CaYSe₂F (P4/nmm, No. 129), neutral V_F center, 30-atom supercell, elemental reference states; PBEsol; formation energy: 4.3 eV
ordered PbCd₃Se₂.₅Te₁.₅ (P1, No. 1), neutral Cd_Te center (site 3 of 3), 32-atom supercell, elemental reference states; HSE06; formation energy: 2.9 eV
CoNi2Ga6 (P-3m1), neutral He interstitial, 36-atom cell, from the pure elements; HSE06 (remark: doubtful: it includes the strain energy of another functional's geometry); formation energy: 3.4 eV
Mn₂RhGa (F4̄3m, No. 216), neutral V_Rh center, 32-atom supercell, elemental reference states; PBEsol (remark: not the ground state; doubtful); formation energy: -2.6 eV
TiTa₃Nb₂C₃ (P3m1, No. 156), neutral Nb_Ta center (site 3 of 3), 36-atom supercell, elemental reference states; MS-PBEl (remark: doubtful: it includes the strain energy of another functional's geometry); formation energy: 0.0 eV
IrPt₇ (Fm3̄m, No. 225), neutral V_Ir center, supercell size: 32 atoms, chemical potential limit: Pt-rich; PET-OMAD-S (machine-learned potential); formation energy: 1.2 eV
InGa₃ScAlN₆ (R3, No. 146), neutral V_N center (next to 3 Ga and 1 Sc), 24-atom supercell, elemental reference states; PBEsol; formation energy: 3.3 eV
Mg₂MnI₆, neutral V_Mg center in a sheet, 36-atom supercell, elemental reference states; optPBE-vdW (remark: doubtful: it includes the strain energy of another functional's geometry); formation energy: 3.8 eV
Ti₂Ir₉Ni (P4/mmm, No. 123), neutral Hᵢ center, 48-atom supercell, elemental reference states; r2SCAN; formation energy: 0.3 eV
ordered In₀.₅Ga₀.₅As (R3, No. 146), neutral Asᵢ center, 32-atom supercell, elemental reference states; LDA (remark: doubtful: it includes the strain energy of another functional's geometry); formation energy: 1.6 eV
ZrCu₄Al₈ (Immm, No. 71), neutral V_Al center (12-fold site), 26-atom supercell, elemental reference states; PBEsol; formation energy: 0.2 eV
ScTiIrNi (F-43m), neutral Sc-on-Ir antisite, 32-atom cell, from the pure elements; r²SCAN+rVV10; formation energy: 3.4 eV
MgYHgTl (F4̄3m, No. 216), neutral Y_Mg center, 32-atom supercell, elemental reference states; HSE06 (remark: doubtful: it includes the strain energy of another functional's geometry); formation energy: -0.2 eV
NaGeCl₃ (R3c, No. 161), neutral V_Ge center, 30-atom supercell, elemental reference states; r2SCAN; formation energy: 1.0 eV
LaPdIn₄Ga₂ (P4/mmm, No. 123), neutral Oᵢ center, 32-atom supercell, elemental reference states; PBEsol; formation energy: -2.5 eV
Li₂BF₅ (I4₁/amd, No. 141), neutral V_F center (4-fold site), 32-atom supercell, elemental reference states; SevenNet-l3i5 (machine-learned potential); formation energy: 4.8 eV
Mn₃PtN (P4̄m2, No. 115), neutral Pt_Mn center (site 2 of 2), 40-atom supercell, elemental reference states; MACE-MPA-0 (machine-learned potential); formation energy: 1.3 eV
Hf₂WIrO₈ (Cmm2, No. 35), neutral V_Hf center (site 1 of 2), 24-atom supercell, elemental reference states; AM05 (remark: doubtful: it includes the strain energy of another functional's geometry); formation energy: 8.7 eV
Ga8NP7 (R3), neutral P vacancy (site 3 of 3), 32-atom cell, from the pure elements; LDA (remark: doubtful: it includes the strain energy of another functional's geometry); formation energy: 1.8 eV
WSe₆ICl₆ (P1̄, No. 2), neutral V_Se center (site 2 of 3), 28-atom supercell, elemental reference states; rVV10; formation energy: 0.4 eV
SnGe₁₁ (C222, No. 21), neutral Geᵢ center, supercell size: 24 atoms, chemical potential limit: Sn-rich; PBEsol (remark: doubtful); formation energy: 2.8 eV
Hg4S3Se (P3m1), neutral S-on-Se antisite (site 2 of 2), 48-atom cell, from the pure elements; PBEsol; formation energy: 0.0 eV
PtSSe (P3m1, No. 156), neutral Se_Pt center (next to 6 S), 36-atom supercell, elemental reference states; SevenNet-0 (machine-learned potential) (remark: doubtful: it includes the strain energy of another functional's geometry); formation energy: 2.1 eV
Mn (Cmcm, No. 63), neutral Hᵢ center, 24-atom supercell, elemental reference states; SevenNet-0 (machine-learned potential); formation energy: 0.0 eV
ordered Zr₀.₄Ti₀.₆C (R3̄m, No. 166), neutral V_Zr center, 40-atom supercell, elemental reference states; HSE06 (remark: doubtful: it includes the strain energy of another functional's geometry); formation energy: 10.4 eV
LaTaN2O (Pmc21), neutral O interstitial, 40-atom cell, from the pure elements; PBEsol; formation energy: -0.6 eV
InSbSeTe₂, neutral V_Se center in a sheet, 35-atom supercell, elemental reference states; PBEsol (remark: doubtful); formation energy: 1.8 eV
Hf₄CN₃ (C2/m, No. 12), neutral V_N center (site 4 of 4), 48-atom supercell, elemental reference states; vdW-DF3-opt2 (remark: doubtful: it includes the strain energy of another functional's geometry); formation energy: 3.5 eV
ordered Ge₁.₇₅Si₀.₂₅C (P3m1, No. 156), neutral V_C center (site 4 of 4), 36-atom supercell, elemental reference states; BEEF-vdW (remark: doubtful: it includes the strain energy of another functional's geometry); formation energy: 0.6 eV
Zr₄CuN₂ (P2₁/m, No. 11), neutral V_Zr center (4-fold site), 28-atom supercell, elemental reference states; PBEsol; formation energy: 4.9 eV
Rb2NiBr4Cl2 (I4/mmm), neutral Rb vacancy, 36-atom cell, from the pure elements; PBEsol; formation energy: 4.5 eV
antiperovskite Rb₃AuO (Pm3̄m, No. 221), neutral Hᵢ center, 40-atom supercell, elemental reference states; r²SCAN+D3(BJ) (remark: doubtful); formation energy: 0.9 eV